Calculated properties

La/Nb co-doped tetragonal ZrO2 (P42/nmc) with 12.5% La and 12.5% Nb on the cation sites, fully relaxed Zr24La4Nb4O64 supercell, one special quasi-random structure by DFT-LDA (remark: the same calculation in r2SCAN+rVV10 missed its lab check) -> orientationally averaged static dielectric constant, clamped cell 35.4, lowest principal static dielectric constant at constant strain 26.5, median principal value of the static relative permittivity tensor, constant strain 39.3, maximum principal static dielectric constant, strain-clamped 40.4
(0001) face of beta-Si3N4 carrying 6.0 NH2 sites and 6.0 NH sites per nm², band of the Si-N stretch of NH2 bonded to Hf and Si (mixed with the motion of the slab's own bonds; one mode per cell) at the reacting site after the step N-H* + Hf(NMe2)4 → N-Hf(NMe2)3* + HNMe2, cell covering 1.5 square nanometres by DFT (PBEsol) (remark: not checked against measurements; the product may have lower forms; rough, from few k-points) -> in-plane infrared intensity I_x + I_y per cell 22 km/mol
rocksalt ZnO, stress-free, space group Fm-3m, pseudocubic axes a ≤ b ≤ c by r2SCAN+rVV10 -> lattice parameter along the a axis 4.259 Å, b 4.259 Å, c lattice parameter 4.259 Å, V/f.u. 19.31 Å3
bare Ru(0001), reaction Ru(EtCp)2 → C14H17Ru* + H* (by C-H scission; Ru(EtCp)2 = bis(ethylcyclopentadienyl)ruthenium) at a full inhibitor layer of CF3COOH (bound by CF3COOH → C2O2F3* + ½ H2; 6.3 per nm²), less one molecule per cell,, 1.57 nm² cell, gas at 10 Pa by transition-state theory on rev-vdW-DF2//r2SCAN+rVV10 (remark: not checked against measurements; assumes that the H is carried off; the inhibitors move aside, over an unknown barrier; with estimated vibrations) -> log₁₀ of the net reaction rate per surface site (s⁻¹) at 150 °C, side reactions ignored -15.6, log₁₀ of the net reaction rate per surface site (s⁻¹) at 250 °C, side reactions ignored -12.9, log₁₀ of the net reaction rate per surface site (s⁻¹) at 350 °C, side reactions ignored -11.1
an O vacancy with added N near the interface of amorphous Al2O3 on amorphous SiO2, 0.6 Å into the amorphous Al2O3 from interface 1 by HISS (remark: one site in one model; a lower structure may be missing; not checked against measurements) -> binding energy E_b referenced to an isolated N atom, positive for a bound state, for the Fermi level at the middle of the amorphous Al2O3 band gap 4.57 eV
indium(III) phosphide (F-43m), ISF lying in the (111) plane by DFT (r2SCAN) -> fault energy per unit area 20.2 mJ/m², unrelaxed fault energy 20.6 mJ/m²
vapor-phase HI addition to MoOF4 producing Mo(OH)F4I by PBE0-D3(BJ)//ωB97X-D3(BJ) (remark: not checked against measurements) -> molar reaction enthalpy Δ_rH at T = 298 K 57.0 kJ/mol
a free-standing (111) film of 4 cation layers cut from cubic (Fm-3m) ZrO2, bare, held to its symmetry by one-shot HSE06 on r2SCAN+rVV10 orbitals and geometries (remark: not checked against measurements) -> parent-crystal ΔE vs. bulk monoclinic (P21/c) 174.4 meV per cation
h-BN monolayer, free-standing, with a 21.8° tilt grain boundary of 5- and 7-membered rings with like-atom B-B bonds, and one V atom by rev-vdW-DF2 on r2SCAN+rVV10 geometries (remark: the same calculation in r2SCAN+rVV10 missed its lab check) -> E_sheet + E_free atom − E_sheet+atom at the most stable site 1.33 eV, transition-state energy for penetration relative to the free atom 0.33 eV, energy of the lowest-energy site referenced to the adatom on the pristine sheet -0.56 eV, saddle-point energy for permeation through the sheet, relative to an adatom on the pristine sheet 1.10 eV
silicon carbide (P63mc), interstitial H at the C core of the Frank partial of vacancy type, 4H, 1/4[0001] Burgers vector, ⟨11-20⟩ line, (0001) fault, lowest core configuration found, one defect per 12.3 Å of dislocation line by DFT (r2SCAN) (remark: this method missed its lab check in Si) -> defect–dislocation binding energy at midgap E_F, q = 0 at the core and q = +1 in the bulk, positive for attraction 2.39 eV, binding energy to the dislocation in charge state +1 (positive = attractive) 2.26 eV, binding energy to the dislocation in charge state 0 (positive = attractive) 2.98 eV
amorphous In-Zn mixed oxide with a molar In-to-Zn ratio of 1:1, O atom (bonded to 2 In and 2 Zn; 3.07 Å from the defect) at an O vacancy (charge 0; the missing O was bonded to 2 In and 1 Zn; nearest metals Zn at 1.7 Å, In at 1.7 Å, In at 2.1 Å, In at 3.2 Å and In at 3.4 Å) by DFT (r2SCAN) (remark: such values missed their lab check; a learned potential made the glass) -> ¹⁷O quadrupole coupling constant (C_Q) -2.24 MHz, η_Q 0.81
gaseous CoCp(C2H4)2⁻, doublet, anion of: (cyclopentadienyl)bis(ethylene)cobalt by ωB97X-D3(BJ) -> smallest cobalt–carbon internuclear separation (central atom to ligand) 2.050 Å, maximum Co–C distance (central atom to ligand) 2.430 Å, C2H4-Co-C2H4 angle 105 degrees, smallest C2H4-Co-Cp angle 126 degrees, largest C2H4-Co-Cp angle 129 degrees